First-principles data

SiS2 in P42/nmc, sheet, 2 layers / r2SCAN+D3(BJ) / E_vac − E_CBM 3.84 eV
Ga₂SeS in P3m1, 2D form, 3 layers / LDA (remark: doubtful) / E_vac − E_CBM 5.07 eV
BAs in P6₃/mmc, 2D form, 3 layers / HSE / E_vac − E_CBM 4.89 eV
Mn₂IrCoGe₂ in P6̄m2, (112̄0) surface plane, 4.1 Å film / SevenNet-l3i5 (machine-learned potential) / specific surface energy 1.52 J/m2
Rb₂O in R3̄m, (101̄1) surface plane, 7.3 Å film / GGA-PBE / E_vac − E_CBM 1.46 eV
AgAlSeS in I2₁2₁2₁ / GGA-PBEsol (remark: doubtful) / hole conductivity effective mass (directional harmonic mean) 0.520 m0
YAlInN₃ in P3m1, (112̄0) surface plane, 4.8 Å film / GGA-PBEsol / E_vac − E_CBM 3.71 eV
Cu2ZnSnS4 in I-4, Sb substituting for Sn, 1 in 4 / SevenNet-l3i5 (machine-learned potential) / substitution energy 0.87 eV
SnSiGe₂ in R3m, (112̄0) surface plane, 6.2 Å film, hydrogen-capped / GGA-PBEsol / ionization potential 4.67 eV
CuSnO₂ in P4mm, 2D form, 2 layers / PBE+D3(BJ) / avg. NN distance rNN 2.025 angstrom / separation of the outermost nuclei along the surface normal 5.924 angstrom / mean spacing of neighbouring layers 4.374 angstrom
lautite (CuAsS), (0 1 0) surface plane, 3.8 Å film / GGA-PBEsol / specific surface energy 0.44 J/m2
La2YLuO6 in P3m1, (11-20) surface, 7.5 Å film / GGA-PBEsol / E_vac − E_CBM 1.33 eV
PtP₂SnSe₆ in C2 / GGA-PBE / calculated Eg^dir 0.739 eV
matlockite-type BaFCl in P4/nmm, (1 0 0) surface plane, 11.1 Å film / LDA (remark: doubtful: it includes the strain energy of another functional's geometry) / specific surface energy 0.54 J/m2
NiPtAs₄ in P2₁/c / GGA-PBEsol / bulk modulus K 142 GPa
BiSbTe₃, 2D form, under +0.8% of biaxial strain in its plane / WC / E_vac − E_CBM 4.49 eV
PtCu₂ in Immm / GGA-PBE / density of electronic states g(E) within roughly 0.4 eV on either side of the Fermi level 0.481 states/eV per atom
α-NaAlO₂, (112̄0) surface plane, 7.2 Å film / GGA-PBEsol / E_vac − E_CBM 2.03 eV
Ga₃PAs₂ in Imm2, (0 1 0) surface plane, 18.0 Å film / HSE06@PBE / E_vac − E_CBM 3.76 eV
trigonal Te, Liᵢ[0], 27-atom cell / PBE+D3(BJ) / calculated energy separation between the highest filled and lowest empty states 0.000 eV
MoP₂ in Cmc2₁, (0 1 0) surface plane, 5.6 Å film / r²SCAN / work function 4.91 eV
MgO in Fm-3m / GGA-PBEsol / polycrystalline longitudinal sound velocity 9.597 km/s / aggregate shear-wave velocity VS 6.052 km/s / Debye temperature from elastic wave velocities 936.2 K; vs measured: longitudinal speed of sound = 9.696 km/s (rock salt, 293 K, Hill average of single-crystal constants, resonance), transverse speed of sound = 6.05 km/s (periclase, 298 K, isotropic aggregate (VRH)), Debye temperature = 936 K (periclase, from elastic constants, from room-temperature mean sound velocity)
BiSb₃Se₂Te₄ in Cm, 2D form, 2 layers / PBE+D3(BJ) / E_vac − E_CBM 4.39 eV
1T-Sc2CCl2 in P-3m1, sheet, 3 layers / r2SCAN+rVV10 / calculated band-gap energy 1.11 eV
TaMoS3Se in P3m1, I substituting for S (site 1 of 3), 1 in 12 / r2SCAN+D3(BJ) / unit-cell parameter a 3.298 angstrom / unit-cell edge length c 12.72 angstrom / average of the 3 shortest interatomic distances from the doping site 2.834 angstrom / volume change per atom 3.634 %
WSeTe in P-3m1, sheet, 1 layer / HSE06@PBE / calculated band-gap energy 1.94 eV
MgBr₂ in C2/m / GW (G₀W₀@PBE) / calculated band-gap energy 6.55 eV; vs measured: MgBr2 (P-3m1): band gap = 8.2 eV
B₆N₃SbP₂ in P31m / GGA-PBE / cell volume per atom 9.8 Å^3/atom
Bi₄ZnCdS₈ in I4̄ / GGA-PBE / hole conductivity effective mass (directional harmonic mean) 1.346 m0 / excess enthalpy over a mechanical mixture of I4̄2d Bi₂CdS₄ and I4̄2d Bi₂ZnS₄ 3.483 meV/atom
YSc2InN4 in I-4m2, (100) surface, 11.6 Å film / HSEsol / calculated band-gap energy 1.93 eV
Mg₂ZnO₃ in I4/mmm, (0 0 1) surface plane, 19.0 Å film / rigid-ion Morse (force field) / specific surface energy 1.10 J/m2
TiIrSi₂ in Pmc2₁, (0 1 0) surface plane, 9.3 Å film / GGA-PBEsol / work function 4.81 eV